Calculated properties

We ran HSE06 on r2SCAN geometries on a Ga atom (bonded to 5 O; 3.07 Å from the defect) at interstitial H (charge +1; as a hydroxyl; nearest metals Ga at 2.4 Å, In at 2.6 Å, In at 2.8 Å, Zn at 2.9 Å and Ga at 3.1 Å) in a-InGaZnO<sub>4</sub> model prepared by cooling at 270 K/ps (remark: such values missed their lab check; a learned potential made the glass) and found that its nuclear quadrupole coupling constant C_Q of ⁷¹Ga is -17.2 MHz.